{"compound": "Yb3AuIn3Ge2", "space_group": "P-62m", "method": "DFT-HSE06", "density of states within about 0.2 eV of the Fermi energy [states/eV per atom]": 0.171}